DFT results

When fluorite-type CuAl2 (Fm-3m, #225) is calculated with LDA, the E_f is -0.16 eV per atom. When CuAl2 (I4/mcm) is measured, the formation enthalpy is -9.75 kcal/mol, or -0.141 eV/atom (298 K).

We ran HSE06 on CoCu2Ni2 (I4mm, #107) (remark: doubtful: it includes the strain energy of another functional's geometry) and found that its E_f is 0.08 eV per atom.